Computed values

At the SCAN0 level, Sc5AgSe6S2 [R3m] (remark: doubtful: it includes the strain energy of another functional's geometry) shows a mixing energy relative to Sc5AgS8 and Sc5AgSe8 in the F-43m structure of 3.689 meV per atom.